Simulation summary

YScO3 (yttrium scandate) [#74]; DFT (PBEsol); relative energy E_rel (reference: R-3c structure) -30.77 meV per atom
cubic perovskite yttrium orthoaluminate [#221]; MS2 (remark: doubtful: it includes the strain energy of another functional's geometry); relative energy E_rel (reference: R-3c structure) 102.2 meV per atom
cubic perovskite LaCuO3, starting from the Pm-3m structure; WC (remark: doubtful: it includes the strain energy of another functional's geometry); relative energy E_rel (reference: R-3c structure) 18.30 meV per atom
ferroelectric lithium niobate [#161]; AM05; relative energy E_rel (reference: R-3c structure) -27.70 meV per atom